Re2Ni4GaAl in C2/m, monoclinic / PET-OMat-S (machine-learned potential) / lowest Γ-point phonon frequency excluding acoustic modes (imaginary reported as negative): 78.10 cm⁻¹
Mg3Zn5Se6Te2 in P1, triclinic / PET-OMat-S+D3(BJ) (machine-learned potential) / G_Hill: 19.30 GPa / polycrystalline Young's modulus (Hill): 51.49 GPa / frequency of the highest optical mode at Γ in the computed cell: 318.0 cm⁻¹ / Zn4Se3Te–Mg4Se3Te mixing energy (Cm endmembers as reference): 10.74 meV per atom / Poisson's ratio (Voigt–Reuss–Hill average): 0.334 / longitudinal acoustic velocity (polycrystalline average): 4.091 km s⁻¹
NaKCl2 in R-3m, rhombohedral, O(i)^×, simulation box of 28 atoms / AM05 / calculated largest eigenvalue gap in the neighborhood of the Fermi level: 3.295 eV / calculated gap between the highest occupied and lowest unoccupied levels: 3.295 eV
SiGe in P6_3/mmc, hexagonal, Ge(Si)^×, simulation box of 32 atoms / HSE06@PBE / calculated largest eigenvalue gap in the neighborhood of the Fermi level: 0.914 eV / calculated gap between the highest occupied and lowest unoccupied levels: 0.914 eV [lab value: Si0.5Ge0.5 (alloy, amorphous): optical gap = 1.43 eV (film, hydrogenated a-Si,Ge:H, about 50 at.% Ge, magnetron sputtered, Tauc plot)]
SnGe2N4 in P21/m, neutral Ge vacancy (site 1 of 2), 28-atom cell, from the pure elements / DFT (LDA) (remark: doubtful: it includes the strain energy of another functional's geometry) / E_form: 9.88 eV
Hg5S3Te2(11-20) in R3m, rhombohedral, slab thickness = 8.8 Å / DFT-r2SCAN / surface energy: 0.08 J m-2
ZrCuSiAs in P4/nmm, tetragonal / DFT-r2SCAN / ΔEf: -0.68 eV atom⁻¹
ZrVCoSi2 in I-4m2, tetragonal, Ge(Si), doped with 25% germanium / PW91 / mean density of states in a window of roughly ±0.4 eV centred on EF: 0.812 states/eV per atom / DOS spin polarization near EF: 16.83 % / total spin magnetic moment of the cell: 3.899 μ_B / largest local spin magnetic moment μ_spin: 0.920 μ_B
Nb2CN in R-3m, rhombohedral, V(Nb)^×, simulation box of 28 atoms / DFT-PBE / mean density of states in a window of roughly ±0.4 eV centred on EF: 0.338 states/eV per atom
Pb6S5Se in C2/m / DFT-PBE / a-axis length: 13.49 Å / unit-cell parameter b: 6.035 Å / cell parameter along the c axis: 8.537 Å / calculated density: 7.465 g/cc / mean nearest-neighbor separation: 2.995 Å / angle β between the conventional lattice vectors a and c: 108.4 deg
ZnNiTe2 in P-3m1, (10-10) surface, 14.6 Å film / DFT-r2SCAN / mean density of states in a window of roughly ±0.2 eV centred on EF: 0.569 states/eV per atom
perovskite potassium magnesium trifluoride in Pm-3m, cubic, V(F)^×, simulation box of 35 atoms / DFT-PBEsol / mean outward relaxation of the nearest neighbours around the defect: 0.006 Å / maximum host-atom displacement: 0.040 Å
KCuBi2O6 in R32, rhombohedral / DFT-PBE / ΔEf: -0.81 eV atom⁻¹
Cd2ZnTe3 in I-4m2, (100) surface, 9.0 Å film / LDA+U / electron affinity: 3.97 eV
W2MoS6 in Cm, monoclinic, freestanding sheet, 2-layer slab / PBE+D3(BJ) (remark: doubtful) / electron affinity: 3.98 eV
TiSTe in P3m1 / PBE+D3(BJ) / volume: 21.6 Å3/atom